compound & space group & method & net moment [μB/atom] \\
\hline
orthorhombic BaTlH & Cmcm & r2SCAN & 0.00 \\
rhombohedral KHfS2 & R-3m & r2SCAN+rVV10 & 0.00 \\
Nb3N4 & Pm-3m & r2SCAN & 0.00 \\
tetragonal CsBa2Br4Cl & I4/mcm & r2SCAN+rVV10 & 0.00 \\
rhombohedral KAcS2 & R-3m & r2SCAN & 0.00 \\
tetragonal HfH & P4/nmm & r2SCAN & 0.00 \\
HfTiN2 & I41/amd & PBE & 0.00 \\
monoclinic SrHf2Se4 & P2/m & r2SCAN+rVV10 & 0.00 \\
orthorhombic CdAsP & I2_12_12_1 & r2SCAN+rVV10 & 0.00 \\
orthorhombic Rb2CuInH4 & Amm2 & r2SCAN & 0.00 \\
monoclinic CsPtI5 & C2/m & r2SCAN+rVV10 & 0.00 \\
BaIr2In9 & P6/mmm & r2SCAN & 0.00 \\